At the PBE0@PBE level, SnGeO$_{4}$(1 0 0) surface (#113) (d$_{slab}$ = 4.6 Å) shows an IP of 10.20 eV.

According to DFT (PBEsol), N replacing O in BaTi$_{2}$As$_{2}$O (#123) (on 1 of 4 sublattice sites) has a near-Fermi-level density of states (DOS, window half-width ≈ 0.4 eV) of 0.586 states/eV per atom.